According to RPBE//rev-vdW-DF2, Zr(CH3) adsorbed on Al-terminated D023-ZrAl3(110) (remark: the same calculation in rev-vdW-DF2 missed its lab check) has a formation energy with Zr(s), CH4(g) and H2(g) as reference states of 0.44 eV.
At the DD-PBE0 level, amorphous Ga2O3 with one added water molecule (intact or forming two hydroxyl groups) (at a site beside a void where it rests at charge 0 as two hydroxyls, with O bonded to Ga at 1.89 Å, Ga at 2.10 Å, and O bonded to Ga at 1.87 Å, Ga at 1.90 Å, Fermi level at the conduction band minimum, against water vapour) (remark: a learned potential made the glass; not checked against measurements, and a related check on crystals missed; without dispersion; one site in one model; includes a lasting rearrangement of the glass) shows a formation energy in charge state 0 of -0.89 eV.
At the HISS level, interstitial O near the orthorhombic Hf0.5Zr0.5O2(100)/amorphous Al2O3 interface (0.6 Å into the orthorhombic Hf0.5Zr0.5O2 from interface 1, bonded to 1 Al + 1 Hf + 1 O + 1 Zr at charge +2, bonded to 1 Al + 1 Hf + 1 Zr at charge -2, Fermi level at the VBM of orthorhombic Hf0.5Zr0.5O2, against O2 molecules) (remark: one site in one model; the defect moves or rebonds away from this site; not checked against measurements) shows a defect formation energy in charge state +2 of -2.45 eV, a defect formation energy in charge state -1 of 4.55 eV and a defect formation energy in charge state -2 of 7.22 eV.
According to r2SCAN, a Si vacancy near the Al2O3/Si(001) interface (1.8 Å into the Si from interface 2, the lower (001) face of Si against Al2O3, at a site bonded to 4 Si, Fermi level at the VBM of Si, against Si) (remark: one site in one model; a nearby site is lower; a lower state of another sort isn't counted; includes a wider rearrangement of the stack; the carrier is trapped on other atoms nearby; not checked against measurements) has a defect formation energy in charge state -1 of 2.58 eV and a defect formation energy in charge state -2 of 3.46 eV.